First-principles data

Calculations on a (10-10)-oriented surface of Al3 Co1 Sc2 (P63/mmc, #194) (film thickness 13.6 Å) with DFT-HSE06 yield a calculated bandgap energy of 0.0 eV. Measurements on Ag (Fm-3m) find a work function of 4.26 eV (pure bulk). With r2SCAN+D3(BJ), we obtain for a (10-11)-oriented surface of 4H-Ag (P63/mmc, #194) (film thickness 11.4 Å) a vacuum work function of 4.3 eV. Calculations on a (010)-oriented surface of Ag1 Al1 S2 (Pna21, #33) (film thickness 11.8 Å) with DFT-PBEsol yield a conduction band minimum below the vacuum level of 4.1 eV. With DFT-r2SCAN, we obtain for the (110) surface of Ti2TaRh3 (P4/mmm) (8.2 Å film) an average nearest-neighbor distance ⟨dNN⟩ of 2.594 angstrom, a film thickness measured between the outermost atomic centers of 6.734 angstrom and a shortest interatomic distance d_min of 2.493 angstrom. With r2SCAN+rVV10, we obtain for Al replacing Sn (Al_Sn) (next to 6 S) in ordered SnS1.5Se0.5 (P3m1, #156) (site fraction 1/8) (remark: doubtful) a total spin moment per cell of 0.000 Bohr magnetons and a highest spin magnetic moment among all atomic sites of 0.000 Bohr magnetons. With r2SCAN+D3(BJ), we obtain for K substituting for Cs in CsTcCl6 (R-3m) (1 in 4) (remark: doubtful: the average over energy may be far from the value at the Fermi level itself, and can even change the other way) a density of states within about 0.4 eV of the Fermi energy of 0.869 states/eV per atom. Calculations on Al1 As3 In4 N2 (R3m, #160) with DFT-PBEsol (remark: without LO-TO splitting) yield a highest optical phonon frequency at Γ of 677 1/cm. With DFT (LDA), we obtain for Nb2Mo6C3N5 (P3m1) a density of states within about 0.4 eV of the Fermi energy of 0.335 states/eV per atom. With MACE-MPA-0 (machine-learned potential), we obtain for Nb replacing U (Nb_U) in C14 Laves phase UNi2 (site fraction 1/12) a substitutional energy of 0.3 eV. Calculations on the (10-10) surface of Ti3In3Al2 (P-62m) (12.8 Å film) with AM05 yield a vacuum work function of 3.5 eV. With DFT (LDA), we obtain for Ge replacing C (Ge_C) in H6CdI2C2N2O2 (P-1, #2) (site fraction 1/4) a calculated largest gap near EF of 2.846 eV and a calculated energy separation between the highest filled and lowest empty states of 2.846 eV. With DFT-PBEsol, we obtain for C3 Ca1 Mg1 (Pmn21, #31) an effective mass of electrons of 0.58 m_e. Calculations on a (11-20)-oriented surface of Bi2 La1 Y1 (R-3m, #166) (film thickness 6.8 Å) with DFT-r2SCAN yield a density of states within about 0.2 eV of the Fermi energy of 0.397 states/eV per atom. With rev-vdW-DF2, we obtain for a nanosheet of Bi1 Cu1 Se1 Te1 (R-3m, #166) (1-layer-thick film) an ionization potential of 5.2 eV. With HISS, we obtain for a (11-20)-oriented surface of O6 Sb1 Sr2 Y1 (R-3, #148) (film thickness 11.7 Å) a calculated bandgap energy of 4.8 eV. With DFT-HSE06, we obtain for a neutral vacant Zr site (Va_Zr) in C4 Ta3 Zr1 (I4/mmm, #139) (32-atom supercell, referenced to the pure elements) (remark: doubtful: it includes the strain energy of another functional's geometry) an E_form of 5.7 eV. With DFT-PBEsol, we obtain for a (110)-oriented surface of Au1 Zn2 Zr1 (F-43m, #216) (film thickness 6.8 Å) a vacuum work function of 4.3 eV. Calculations on the (010) surface of SnTaNbO6 (Cm) (3.8 Å film) with DFT-HSE06 yield a calculated smallest direct gap of 4.192 eV. With DFT-r2SCAN, we obtain for ordered Zn0.5Cd0.5SnO3 (R32, #155) a ΔHf of -1.7 eV atom⁻¹. With optB88-vdW, we obtain for Sb substituting for Ti in W2TiMoTe8 (Pmm2) (1 in 4) (remark: doubtful: it includes the strain energy of another functional's geometry) a substitutional energy of 3.6 eV. Calculations on Ga2 O5 Si1 (Cmcm, #63) with DFT-HSE06 yield an effective mass of electrons of 0.35 m_e. Calculations on a (100)-oriented surface of Au1 Pt1 Rh1 Ti1 (I-4m2, #119) (film thickness 9.9 Å) with DFT-HSE06 (remark: doubtful: it includes the strain energy of another functional's geometry) yield a surface energy of 2.1 J/m2. With DFT-HSE06, we obtain for Ni replacing Pt (Ni_Pt) (site 3 of 3) in Au1 Pt5 (P4/mmm, #123) (site fraction 1/20) (remark: doubtful) a substitutional energy of -1.5 eV. With DFT (LDA), we obtain for a neutral vacant Na site (Va_Na) (site 1 of 2) in I6 K1 Na2 Sc1 (R3, #146) (30 atoms per supercell) a total spin moment per cell of 0.960 Bohr magnetons and a highest spin magnetic moment among all atomic sites of 0.191 Bohr magnetons.